Within r2SCAN, CdI2-type silicon disulfide [P3̄m1] (shear strain of +2.25% between the [0001] and [11̄00] directions) is found to have a computed energy band gap of 1.7 eV.

In the lab, unstrained MoB (α, I41/amd) shows a band gap of 0 eV (metallic, no gap). alpha-molybdenum monoboride (-4.5% axial strain in the [001] direction) was studied in optB88-vdW, where its computed energy band gap equals 0.0 eV.

Within HSE06+D3, PSe₂ [C2] is found to have a computed energy band gap of 2.2 eV.

C₁₈H₁₄O₂Se₂ [P1̄] (-0.75% biaxial strain parallel to (010)) was studied in rVV10, where its computed energy band gap equals 0.5 eV.

Within HSE06, InGaB₄As₆ [Cm] (-3% axial strain along [001] at fixed cross-section) is found to have a computed energy band gap of 0.7 eV.

NbAu₆Ni [P4/mmm] was studied in PBEsol, where its computed energy band gap equals 0.0 eV.

K₄MgAsP [R3m] was studied in PBEsol, where its computed energy band gap equals 0.5 eV.

Within HLE17, Ag₂AlInSTe₃ [P1] is found to have a computed energy band gap of 1.3 eV.